Simulation summary

r²SCAN+rVV10 gives a freestanding (100)-oriented nonpolar Pbcn HfO$_2$ thin film with a thickness of 6 cation layers (indexed using lattice parameters 4.9, 5.7 and 5.2 Å, applied biaxial strain of -1.5%, nothing adsorbed) (remark: this method missed its lab check) a Δd_1,2/d$_{bulk}$ (cation layers counted from the surface, average of both surfaces) of -1.4 %, a Δd_2,3/d$_{bulk}$ (cation layers counted from the surface, average of both surfaces) of 0.6 % and a Δd_3,4/d$_{bulk}$ (cation layers counted from the surface, average of both surfaces) of -0.3 %. r²SCAN+rVV10 gives a free-standing (101) film of 8 cation layers cut from polar orthorhombic (Pca21) ZrO2 (polar axis c, with 3 × (O replaced by 2 F) on each face per 37 Å² cell) (remark: not checked against measurements; it may have no barrier to the lower form; only metastable) an interlayer relaxation between cation layers 1 and 2 relative to the bulk (numbered from the positive polar surface) of -2.2 %, an interlayer relaxation between cation layers 2 and 3 relative to the bulk (numbered from the positive polar surface) of 8.0 %, an interlayer relaxation between cation layers 3 and 4 relative to the bulk (numbered from the positive polar surface) of -2.5 %, an interlayer relaxation between cation layers 4 and 5 relative to the bulk (numbered from the positive polar surface) of 0.4 %, an interlayer relaxation between cation layers 5 and 6 relative to the bulk (numbered from the positive polar surface) of 2.6 % and an interlayer relaxation between cation layers 6 and 7 relative to the bulk (numbered from the positive polar surface) of 2.6 %.